Simulation summary

PET-OMat-S (machine-learned potential) run on Cd3HgSeTe3 (P3m1) finished: G_VRH = 13.78 GPa, VRH Young's modulus = 36.63 GPa, C11 = 55.90 GPa, C12 = 29.91 GPa, C13 = 21.47 GPa, C33 = 63.38 GPa
evGW0@r²SCAN run on Al4InN7Sc2 (R3m), +2% biaxial strain in (0001), no Poisson relaxation finished: calculated bandgap = 2.7 eV
DFT-r2SCAN run on O9Si4Sr (P-6c2) finished: formation energy from the elements = -3.1 eV per atom
HSE06@PBE run on Al3As7Ga4 (P1) finished: calculated lowest direct bandgap = 1.800 eV
DFT-PBEsol run on LiO2Y (P6_3/mmc) finished: m_h* (harmonic average over directions) = 1.320 m0, C11 = 190.9 GPa, C12 = 62.27 GPa, C13 = 48.18 GPa, C33 = 226.2 GPa
DFT-r2SCAN run on Ge5Nb2SiW (C2) finished: incompressibility = 170 GPa
DFT-r2SCAN run on Ag2AuInSc4 (R-3m) finished: density of states within about 0.2 eV of the Fermi energy = 0.720 states/eV per atom, G_VRH = 34.93 GPa, VRH Young's modulus = 92.94 GPa, C11 = 148.9 GPa, C12 = 72.07 GPa, C13 = 52.56 GPa
HSEsol run on 1T-MoS2 (P-3m1), under an applied pressure of 2 GPa finished: calculated bandgap = 0.0 eV